Calculated properties

PBEsol on HSE06 geometries predicts that W on Hf's site next to a vacancy of O in monoclinic HfO2 (P21/c) (charge -2, spin 1, on the O site with 3 Hf at a mean 2.08 Å, about C1 symmetry, nucleus: Hf with 6 O at 2.07 to 2.40 Å and 1 W at 2.77 Å, 2.77 Å from the atom with the most spin) (remark: hardly checked against measurements for such a metal; the ground state is unsure; the isotropic part lacks core polarization) has a ¹⁷⁷Hf isotropic hyperfine parameter a_iso of -4.31 MHz and an axial part (A∥ − A_iso)/2 of the ¹⁷⁷Hf hyperfine tensor of 2.50 MHz.